DFT results

With r²SCAN+U+rVV10, we obtain for I₆NaVW [#84] (remark: not an altermagnet, but too close in energy to one to be ranked) a spin polarisation of a current along its best direction of 0.00 %, a largest altermagnetic splitting of 0.00 eV and a mean altermagnetic splitting of 0.000 eV.
With r²SCAN+U, we obtain for O₉SnV₃ [#9] (remark: not an altermagnet) a spin polarisation of a current along its best direction of 0.00 %, a largest altermagnetic splitting of 0.00 eV and a mean altermagnetic splitting of 0.000 eV.
Calculations on Al₈DyFe₄ [#139] with r²SCAN (remark: not an altermagnet, but too close in energy to one to be ranked) yield a spin polarisation of a current along its best direction of 0.00 %, a largest altermagnetic splitting of 0.00 eV and a mean altermagnetic splitting of 0.000 eV.
Calculations on MnFeAs [Cmc21] with r²SCAN (remark: not an altermagnet, but too close in energy to one to be ranked) yield a spin polarisation of a current along its best direction of 0.00 %, a largest altermagnetic splitting of 0.00 eV and a mean altermagnetic splitting of 0.000 eV.
With r²SCAN, we obtain for C₃FeNi₃Tb₄ [#40] a spin polarisation of a current along its best direction of 4 %, a largest altermagnetic splitting of 0.47 eV and a mean altermagnetic splitting of 0.049 eV.
With r²SCAN+U, we obtain for tetragonal MoO₂ (remark: not an altermagnet) a spin polarisation of a current along its best direction of 0.00 %, a largest altermagnetic splitting of 0.00 eV and a mean altermagnetic splitting of 0.000 eV.
Calculations on CuHgO₆Se₂ [#14] with r²SCAN yield a spin polarisation of a current along its best direction of 0.00 %, a largest altermagnetic splitting of 0.00 eV, a mean altermagnetic splitting of 0.000 eV and a lead of the best altermagnetic order over the best other of -5.2 meV per magnetic atom.
Calculations on CoMn₃ [#136] with r²SCAN yield a spin polarisation of a current along its best direction of 13 %, a largest altermagnetic splitting of 0.51 eV, a mean altermagnetic splitting of 0.066 eV and a lead of the best altermagnetic order over the best other of 55.9 meV per magnetic atom.
With r²SCAN, we obtain for DyFe4Si2 [Pnnm] (remark: not an altermagnet) a spin polarisation of a current along its best direction of 0.00 %, a largest altermagnetic splitting of 0.00 eV and a mean altermagnetic splitting of 0.000 eV.
Calculations on NbMoO4 [I41md] with r²SCAN+U (remark: not an altermagnet) yield a spin polarisation of a current along its best direction of 0.00 %, a largest altermagnetic splitting of 0.00 eV and a mean altermagnetic splitting of 0.000 eV.
Calculations on As₂Cu₂O₇ [#12] with r²SCAN+U (remark: not an altermagnet) yield a spin polarisation of a current along its best direction of 0.00 %, a largest altermagnetic splitting of 0.00 eV and a mean altermagnetic splitting of 0.000 eV.
Calculations on quadruple perovskite Cu₃Fe₄NdO₁₂ with r²SCAN+U (remark: not an altermagnet) yield a spin polarisation of a current along its best direction of 0.00 %, a largest altermagnetic splitting of 0.00 eV and a mean altermagnetic splitting of 0.000 eV.
Calculations on MnO₄Sn [#14] with r²SCAN+U yield a spin polarisation of a current along its best direction of 0.00 %, a largest altermagnetic splitting of 0.00 eV, a mean altermagnetic splitting of 0.000 eV and a lead of the best altermagnetic order over the best other of -3.9 meV per magnetic atom.
Calculations on CuCr3TeS4 [Pna21] with r²SCAN yield a spin polarisation of a current along its best direction of 0.00 %, a largest altermagnetic splitting of 0.00 eV, a mean altermagnetic splitting of 0.000 eV and a lead of the best altermagnetic order over the best other of -2.4 meV per magnetic atom.
With r²SCAN+U, we obtain for FeO₅SiV [#15] (remark: not an altermagnet, but too close in energy to one to be ranked) a spin polarisation of a current along its best direction of 0.00 %, a largest altermagnetic splitting of 0.00 eV and a mean altermagnetic splitting of 0.000 eV.
With r²SCAN+U, we obtain for NiO [P63/mmc] (remark: not an altermagnet) a spin polarisation of a current along its best direction of 0.00 %, a largest altermagnetic splitting of 0.00 eV and a mean altermagnetic splitting of 0.000 eV.